Computed values

Sn4SiC3 (P-6m2) / r2SCAN+rVV10 / crystallographic density D$_x$ 5.482 g/cm3 / mean NN distance 2.271 angstrom / lattice parameter along the a axis 3.892 angstrom / lattice parameter c 12.44 angstrom / ⟨d⟩ from the Sn site to its 3 NNs 2.271 angstrom
Cu$_2$CrS$_4$ (I$\bar{4}$2m, tetragonal) / r2SCAN+rVV10 / calculated band-gap energy 0.37 eV
ordered Hf$_{0.25}$Zr$_{0.75}$S$_{0.25}$Te$_{1.75}$ (P3m1, trigonal), at 6 GPa / HSE06+D3(BJ) / calculated band-gap energy 0.00 eV
ZrMnRh$_2$ (P4/mmm, tetragonal) / DFT (PBEsol) / V/N 15.2 Å3/atom
Ag$_2$ZnSiTe$_4$ (I$\bar{4}$, tetragonal) / PET-OMat-S (machine-learned potential) / V/N 30.7 Å3/atom
Mg5SSe4 (Immm) / evGW0@r2SCAN / calculated E$_g$ (direct) 3.401 eV
SrPbW2O8 (I-4) / GAM / average electron effective mass 1.37 m_e
VPd3 (P63/mmc), +1.5% biaxial strain in the (0001) plane / r2SCAN meta-GGA / D(E) averaged from about 0.2 eV below to about 0.2 eV above E$_F$ 0.779 states/eV per atom / spin polarization near E$_F$ 61.54 % / largest single-site spin moment (m$_{max}$) 1.695 μ_B
potassium hexafluorobromate (R$\bar{3}$m, rhombohedral) / DFT (PBEsol) / K$_0$ 17 GPa
zirconium digermanide (I4/mmm, tetragonal) / HSE06 hybrid DFT / calculated band-gap energy 0.00 eV; vs measured: ZrGe2 (oC12 (ZrSi2), Cmcm): band gap 0 eV (a metal, no gap)
cubic cesium manganese chloride / DFT (PBEsol) / lattice parameter along the a axis 5.007 angstrom / crystallographic density D$_x$ 3.892 g/cm3 / mean NN distance 2.711 angstrom / shortest Cl nearest-neighbour distance 2.503 angstrom / distance from Cl to its farthest first-shell neighbor 2.503 angstrom; vs measured: a = 5.111 Å (CsMnCl3 III (cubic perovskite), high-pressure form); CsMnCl3 (CsMnCl3 I (rhombohedral, 9-layer), R-3m): density 3.49 g/cm³ (X-ray density)
Pb3ZrTi2O9 (P4/mmm), at 1.5 GPa / r2SCAN meta-GGA / V/N 12.9 Å3/atom
CaBi2O6 (P-31m), +1% biaxial strain in the (10-10) plane / r2SCAN meta-GGA / strain energy E$_s$ 1.004 meV atom⁻¹ / mean in-plane stress (negative in compression) 1.333 GPa
MgInN (P4/nmm, tetragonal) / rev-vdW-DF2 / ΔH$_f$ -0.33 eV/atom
MnPt$_4$Cd$_3$ (Pmmm, orthorhombic) / HSE06 hybrid DFT / ΔH$_f$ -0.55 eV/atom
Co$_2$Pd$_3$Ni$_3$ (Pmmm, orthorhombic) / DFT (PBEsol) / longitudinal wave speed c$_L$ in a polycrystal 5.691 km s⁻¹ / aggregate shear-wave velocity V$_S$ 2.992 km s⁻¹ / Debye temperature derived from elastic moduli 433.6 K